Simulation summary

BaLa2Zn3 [P4/mmm], neutral Zn vacancy (13-fold site), 24-atom cell, from the pure elements
functional: r2SCAN
E_f: 0.81 eV

In1 Sb1, V_In^{×} center, Sb-rich environment, 32 atoms per supercell
functional: r2SCAN
E_f: 2.47 eV

HfGaS [P4/nmm], neutral Hf vacancy, 24-atom cell, from the pure elements
functional: PET-MAD-S 1.6 (machine-learned potential)
E_f: 3.94 eV

Mg2 O3 Zn1 [P-3m1, No. 164], H_i^{×} center, 24 atoms per supercell, pure elements as reference
functional: r2SCAN
E_f: 3.58 eV